formula, space group, case, functional, remark, result, lab value
monoclinic wolframite ScNbO4, -, -, "a learned potential, on slabs that it relaxed and DFT didn't", -, "mean surface energy of the equilibrium shape, from slabs that a learned potential relaxed and DFT didn't 1.35 J/m²; share of the equilibrium shape on its main form of face, from slabs that a learned potential relaxed and DFT didn't 31 %; flatness of the equilibrium shape, from slabs that a learned potential relaxed and DFT didn't 1.15; elongation of the equilibrium shape, from slabs that a learned potential relaxed and DFT didn't 1.2; sphericity of the equilibrium shape, from slabs that a learned potential relaxed and DFT didn't 0.92", -
Ca2NiMnO6, "R3, #146", -, r2SCAN+U, the magnetic order is undecided, net moment 0.30 μB per atom, -
Cu/Ni(111) at 220 °C and 100 Pa, -, -, RPBE, counted from water less hydrogen, energy of adsorbed O 1.16 eV, -
(110)-oriented RaNi12B6 surface, "Cmcm, #63", spin polarisation off, DFT-r2SCAN, -, surface energy 1.79 J/m², -
RbCl, "Pm-3m, #221", -, DD-r2SCANH with spin-orbit coupling, -, excess of the least direct gap over the band gap by DD-r2SCANH 0.04 eV, -
YAlO3, Pnma, interstitial H, DFT-r2SCAN, -, binding energy of one added H atom -3.53 eV; volume that one added H atom takes up 3.8 Å³; change of the cell's net moment with one H atom added 1 μB, -
Ge in Si(001) exposed to Cl at Δμ_Cl = −0.07 eV, -, -, DFT-r2SCAN, -, surface energy 0.448 J/m²; clearing potential -0.996 eV; distance to a phase boundary 0.93 eV, -
TiPt3, Pmmn, -, DFT-r2SCAN, -, energy of formation -0.88 eV per atom, -
CaHg2F6, "Immm, #71", -, r2SCAN+rVV10, -, volume 13.8 Å³ per atom, -
Pd5SnP, "P4/mmm, #123", -, DFT-r2SCAN, -, density 10.37 g/cm³; energy above competing phases -34 meV/atom; cohesive energy 4.43 eV/atom; states at Fermi level 0.44 per eV per atom, -
Pb3Br7, C2/m, -, r2SCAN+rVV10, -, net moment 0.00 μB per atom, -
Cs20K6Si6O25, "R3, #146", -, DFT-r2SCAN, -, net moment 0.00 μB per atom, -
BP grown at 1100 °C (anion share 0.45) with Be at a doping level of 10^19.8 cm⁻³, -, -, VASP (PBEsol with hybrid band edges), -, log10 of the holes per cm³ 19.76; acceptor level 0.0792 eV; log10 of the solubility per cm³ 18.96; supersaturation 0.459 eV, -
Ti3Ta2Ga2C4, R-3m, compare: mixture, DFT (LDA), -, volume in LDA 12.13 Å³ per atom; formation energy in LDA -0.770 eV per atom, -
smithsonite (ZnCO3), "R-3c, #167", -, r2SCAN+rVV10, -, energy of formation -1.62 eV per atom, formation enthalpy -816 kJ/mol (trigonal)
(001)-oriented Ru2Si surface, "Pnma, #62", -, DFT-r2SCAN, -, work function 4.62 eV, -
Ge in Si(001) at −2.3% strain under Sb at Δμ = −0.25 eV, -, -, our DFT code (LDA), -, surface energy 0.735 J/m²; clearing potential -0.853 eV; distance to a phase boundary 0.60 eV; segregation energy -0.0518 eV, -
KErTe2, "R-3m, #166", -, r2SCAN+rVV10, -, density 5.56 g/cm³; energy above competing phases -156 meV/atom, -
LiSrPd, "P6_3/mmc, #194", -, DFT-r2SCAN, -, energy of formation -0.39 eV per atom, -
Pb3V2O8Cl2, "P2/c, #13", -, r2SCAN+rVV10, -, volume 14.6 Å³ per atom, -
"0.8 µm of In4AsP3, doped to 1e15 cm⁻³", -, -, golden-rule ionisation rates on PBE orbitals with energies matched to HSE06, -, electrons' ionisation threshold 3.53 eV, -
RbK3S4, C2, -, r2SCAN+rVV10, -, calculated band gap 2.33 eV, -
(001)-oriented LaCuBi2 surface, "P4/nmm, #129", -, the study of adsorption in BEEF-vdW (on RPBE's structures), -, spread of the adsorption energy of H over BEEF-vdW's ensemble 0.08 eV, -
(0001)-oriented RbTh4As5 surface, "R-3m, #166", alternate slab termination, DFT-PBE, -, surface energy 0.64 J/m², -